{"compound": "CuIn2AsTe2", "space_group": "I-4m2", "method": "HSE06", "Nv*K* for holes (HSE06)": 0.8, "HSE06 hole effective mass along the lightest direction [mₑ]": 0.42, "largest eigenvalue of the HSE06 hole effective mass tensor [mₑ]": 0.46, "min[E_VB1(k) − E_VB2(k)] for the top two valence bands near the VBM (HSE06) [eV]": 0.06, "assured hole Fermi surface complexity factor (HSE06)": 0.8, "assured HSE06 hole DOS effective mass [mₑ]": 0.36}
{"compound": "cinnabar (HgS)", "space_group": "P3221", "system": "P on S's site", "method": "the study of a defect (r2SCAN+rVV10, against HSE06's band edges)", "ΔEf of the defect at midgap under optimal growth conditions for its formation [eV]": 0.88}